First-principles data

orthorhombic Na3POS3 (Cmc21, orthorhombic) by r2SCAN meta-GGA -> root-mean-square displacement of Na along one axis at 0 K 0.077 Å, root-mean-square displacement of P along one axis at 0 K 0.048 Å, root-mean-square displacement of O along one axis at 0 K 0.062 Å, root-mean-square displacement of S along one axis at 0 K 0.061 Å